{"formula": "yttrium orthoferrite", "sg": "R3̄c", "xc": "r2SCAN", "magnetic moment [μB per atom]": 0.00}